DFT results

compound	space group	method	energy of formation [eV/atom]
Mg5SnV12O36	C2/m	DFT-r2SCAN	-2.59
InAl$_2$P$_3$	Cmc2$_1$, orthorhombic	DFT-r2SCAN	-0.62
V$_2$Pd	Fmmm, orthorhombic	DFT-r2SCAN	-0.16
Mg$_{20}$BeSe$_{20}$S	P1, triclinic	HSEsol	-1.38
CsRu$_4$Ge$_3$	P4/mmm, tetragonal	r2SCAN+rVV10	0.06
Ag$_4$Hg$_3$Sn$_2$Se$_9$	P1, triclinic	r2SCAN+rVV10	-0.25
Ta$_2$Sb	P4/nmm, tetragonal	r2SCAN+rVV10	-0.12
MgGa2Se4	P2/m	r2SCAN+rVV10	-0.87